First-principles data

HSE06 (partly with r2SCAN force constants) + T-matrix and Boltzmann transport gives a substitutional Br impurity at the O site (BrO) in indium gallium zinc oxide (ZnInGaO4) (R3m) (ordered model, (1 Ga + 3 Zn)-coordinated O site, charge +1, no free-carrier scattering, 1e20 defects/cm³) (remark: the same calculation in r2SCAN missed its lab check on dopants that give free carriers; the real, disordered material conducts heat much less well) a mode-averaged phonon scattering rate at 0.5 THz due solely to defect-induced mass disorder of 0.0048 ns⁻¹, a mode-averaged phonon scattering rate at 1 THz due solely to defect-induced mass disorder of 0.082 ns⁻¹, a mode-averaged phonon scattering rate at 1.5 THz due solely to defect-induced mass disorder of 0.49 ns⁻¹, a mode-averaged phonon scattering rate at 2 THz due solely to defect-induced mass disorder of 1.8 ns⁻¹, a mode-averaged phonon scattering rate at 3 THz due solely to defect-induced mass disorder of 10 ns⁻¹ and a mode-averaged phonon scattering rate at 4 THz due solely to defect-induced mass disorder of 28 ns⁻¹.